DFT results

HISS predicts that Ca2Cu2Sn (Cmmm) (on the lattice of Y2Cu2Sn) has a DOS within ~0.2 eV of E_F of 0.403 states/eV per atom.
GGA-PBEsol gives MgZrZn (P4/nmm) a DOS within ~0.2 eV of E_F of 0.556 states/eV per atom, a shear modulus (VRH average) of 38.24 GPa, an aggregate Young's modulus Y (VRH) of 97.08 GPa, an elastic tensor component C11 of 125.0 GPa, an elastic tensor component C12 of 32.22 GPa and an elastic tensor component C13 of 57.56 GPa.
r²SCAN predicts that SrMg4Ge3 (P4/mmm) has a DOS within ~0.2 eV of E_F of 0.114 states/eV per atom, a shear modulus (VRH average) of 42.83 GPa, an aggregate Young's modulus Y (VRH) of 101.6 GPa, an elastic tensor component C11 of 117.3 GPa, an elastic tensor component C12 of 16.79 GPa and an elastic tensor component C13 of 26.88 GPa.
BLYP gives hcp indium a DOS within ~0.2 eV of E_F of 0.495 states/eV per atom and a ⟨v_F⟩ of 10.96 10⁵ m/s.
r²SCAN+rVV10 gives Zr4W (I4/m) a DOS within ~0.2 eV of E_F of 1.160 states/eV per atom.
GGA-PBEsol gives In3Ga2AsBi4 (Imm2) (on the lattice of In3Ga2AsSb4) a DOS within ~0.2 eV of E_F of 0.079 states/eV per atom.
r²SCAN predicts that RuCu3 (P-6m2) has a DOS within ~0.2 eV of E_F of 0.717 states/eV per atom, a direction-averaged Drude plasma frequency of 6.746 eV, an intraband plasma frequency ω_p (E ∥ ab) of 7.372 eV, a Drude ħω_p (c-axis component) of 5.276 eV, a direction-averaged ρλ of 6.636 10⁻¹⁶ Ω m² and a product of resistivity and electron mean free path in the ab plane of 5.376 10⁻¹⁶ Ω m².
OFR2 gives ZnGa3 (I4/mmm) a DOS within ~0.2 eV of E_F of 0.357 states/eV per atom and a ⟨v_F⟩ of 14.65 10⁵ m/s.
GGA-PBEsol gives PtAg3 (Pm-3m) (uniaxial strain ∥ [001]: -1%) a DOS within ~0.2 eV of E_F of 0.342 states/eV per atom, a ⟨v_F⟩ of 8.387 10⁵ m/s, a ΔE vs. the undeformed cell of 0.358 meV atom⁻¹ and a σ_uniaxial (tensile > 0) of -0.703 GPa.
LDA gives Co2CuSi2 (P4/mbm) a DOS within ~0.2 eV of E_F of 0.306 states/eV per atom.
vdW-DF-C09 gives SrTa2Pt2 (I4/mmm) a DOS within ~0.2 eV of E_F of 0.801 states/eV per atom.
GGA-PBEsol gives TaNi2Ag (P4/mmm) a DOS within ~0.2 eV of E_F of 1.084 states/eV per atom, a ⟨v_F⟩ of 2.276 10⁵ m/s, a shear modulus (VRH average) of 43.91 GPa, an aggregate Young's modulus Y (VRH) of 121.2 GPa, an elastic tensor component C11 of 191.1 GPa and an elastic tensor component C12 of 165.0 GPa.
MS-B86bl predicts that Hf3C2N (P-3m1) ([0001]–[1-100] shear strain: +1.8%) has a DOS within ~0.2 eV of E_F of 0.152 states/eV per atom, a ΔE vs. the undeformed cell of 2.415 meV atom⁻¹ and a σ_shear of 3.606 GPa.
GGA-PBEsol predicts that Pb3Ge5 (Amm2) has a DOS within ~0.2 eV of E_F of 0.207 states/eV per atom, a shear modulus (VRH average) of 17.08 GPa, an aggregate Young's modulus Y (VRH) of 45.55 GPa, a Hill-averaged Poisson ratio of 0.334, a longitudinal wave speed c_L in a polycrystal of 3.129 km/s and a polycrystalline transverse sound velocity of 1.564 km/s.
LDA gives Co3Ni (Pm-3m) (at 6 GPa) a DOS within ~0.2 eV of E_F of 1.074 states/eV per atom, a spin polarisation of the electronic states near the Fermi level of -63.92 % and a largest atomic spin magnetic moment of 1.566 μ_B.
HSE gives BaFe2C2 (I4/mmm) (biaxial ε_∥ = -1.5%, (001) plane) a DOS within ~0.2 eV of E_F of 0.279 states/eV per atom, a ΔE vs. the undeformed cell of 8.512 meV atom⁻¹ and a half-trace of the in-plane stress tensor (compression negative) of -6.468 GPa.
r²SCAN gives Sr3YO (Pm-3m) a DOS within ~0.2 eV of E_F of 1.159 states/eV per atom.
GGA-PBEsol gives MgPt (P4/mmm) a DOS within ~0.2 eV of E_F of 0.229 states/eV per atom.
HSE12s gives La3Rh2In3 (P-62m) a DOS within ~0.2 eV of E_F of 0.588 states/eV per atom.
HSE gives TiNbSnC (P63mc) a DOS within ~0.2 eV of E_F of 0.439 states/eV per atom.
r²SCAN predicts that diiron silicide (P-3m1) (biaxial ε_∥ = +1%, (0001) plane) has a DOS within ~0.2 eV of E_F of 0.708 states/eV per atom, a spin polarisation of the electronic states near the Fermi level of -27.95 % and a largest atomic spin magnetic moment of 2.709 μ_B.
GGA-PBEsol gives D022 TaPd3 (biaxial ε_∥ = +1.5%, (001) plane) a DOS within ~0.2 eV of E_F of 0.368 states/eV per atom, a ⟨v_F⟩ of 5.204 10⁵ m/s, a ΔE vs. the undeformed cell of 6.983 meV atom⁻¹ and a half-trace of the in-plane stress tensor (compression negative) of 4.745 GPa.
r²SCAN gives Ti4NbCo5 (P4/mmm) (at 1.5 GPa) a DOS within ~0.2 eV of E_F of 0.577 states/eV per atom, a spin polarisation of the electronic states near the Fermi level of 62.87 % and a largest atomic spin magnetic moment of 1.550 μ_B.
LDA gives Ir2CuZn3 (Cmmm) (using the Ir2AuZn3 cell parameters) a DOS within ~0.2 eV of E_F of 0.215 states/eV per atom.